Calculated properties

Task: estimate the DFT-r2SCAN result for Sn at the Σ13 symmetric tilt grain boundary of bcc Mo with boundary plane (510) and tilt axis [001] (solute on the most highly compressed Mo site, 0.76 nm² of boundary per solute atom) (remark: this method missed its lab check).
Answer: segregation energy from a substitutional site in bulk Mo (negative if bound) 0.00 eV